Calculations on interfacial diffusion of Ta at the Rh(111)/α-quartz SiO2(0001) coincidence interface with O termination (matched at 13:4 surface cells, rotated by 13.9°, SiO2 strained by -1.5% and -1.5%) with r2SCAN (remark: this method missed its lab check; an idealized interface) yield an activation energy for migration of the Ta–vacancy pair on Rh sites along [-101] of 2.72 eV and an activation energy for migration of the Ta–vacancy pair on Rh sites along [1-21] of 2.72 eV.